First-principles data

freestanding HfO₂ membrane with (100) faces and 8 cation layers, derived from the tetragonal P42/nmc polymorph, indexed on a 3.6 × 3.6 × 5.2 Å cell, with 1 × (O replaced by 2 F) on each face per 37 Å² cell
functional: r2SCAN+rVV10
remark: not checked against measurements; it may have no barrier to the lower form; only metastable
ECoN in cation layer 1 (numbered from the side with the higher vacuum level): 5.6
ECoN in cation layer 2 (numbered from the side with the higher vacuum level): 6.3
ECoN in cation layer 3 (numbered from the side with the higher vacuum level): 7.1
ECoN in cation layer 4 (numbered from the side with the higher vacuum level): 6.7
ECoN in cation layer 5 (numbered from the side with the higher vacuum level): 6.7
ECoN in cation layer 6 (numbered from the side with the higher vacuum level): 6.6

vacuum-separated Hf₀.₅Zr₀.₅O₂ (100) slab containing 12 cation planes and constructed from the antipolar orthorhombic structure (space group Pbca), indexed on a 10.0 × 5.2 × 5.1 Å cell, Hf and Zr in alternate planes, bare
functional: r2SCAN+rVV10
remark: not checked against measurements
effective coordination number in cation layer 1 from the surface, averaged over both faces: 5.4
effective coordination number in cation layer 2 from the surface, averaged over both faces: 6.8
effective coordination number in cation layer 3 from the surface, averaged over both faces: 6.9
effective coordination number in cation layer 4 from the surface, averaged over both faces: 6.9
effective coordination number in cation layer 5 from the surface, averaged over both faces: 6.9
effective coordination number in cation layer 6 from the surface, averaged over both faces: 6.9

freestanding 6-cation-layer (001) slab cleaved from bulk C2/m β-Ga₂O₃, indexed on a 12.2 × 3.0 × 5.8 Å cell, in-plane lattice relaxed, with areas as cut, bare
functional: r2SCAN+rVV10
remark: not checked against measurements
effective coordination number in cation layer 1 from the surface, averaged over both faces: 4.1
effective coordination number in cation layer 2 from the surface, averaged over both faces: 4.9
effective coordination number in cation layer 3 from the surface, averaged over both faces: 4.9

freestanding ZrO₂ membrane with (101) faces and 5 cation layers, derived from the tetragonal P42/nmc polymorph, indexed on a 3.6 × 3.6 × 5.2 Å cell, with 1 H2O taken up on each face per 45 Å² cell
functional: r2SCAN+rVV10
remark: not checked against measurements
effective coordination number in cation layer 1 from the surface, averaged over both faces: 5.9
effective coordination number in cation layer 2 from the surface, averaged over both faces: 6.7
effective coordination number in cation layer 3 from the surface, averaged over both faces: 6.7